bare C54-TiSi₂(001) substrate against an amorphous SiO₂ substrate with 4.1 × 10¹⁴ OH/cm², initial uptake of tetrakis(ethylmethylamido)hafnium with no inhibitor, partial pressure of the precursor: 10 Pa; transition-state theory on r²SCAN+rVV10 (no better than guessing on published processes) (remark: this method missed its lab check on sticking probabilities; first steps on ideal surfaces, not a film's selectivity; one patch of a glass that a learned potential made; the slab has a lower form; this approach missed its lab check on selectivity; uptake on SiO2 may be too high; uptake on TiSi2(001) may be too high); log10 of the uptake rate on TiSi2(001) over that on SiO2 (150 °C) 0.0; log10 of the uptake rate on TiSi2(001) over that on SiO2 (250 °C) 0.0; log10 of the uptake rate on TiSi2(001) over that on SiO2 (350 °C) 0.0